{"compound": "15R-zinc sulphide", "space_group": "R3m", "method": "r²SCAN", "energy relative to the P63mc structure [meV/atom]": 0.35}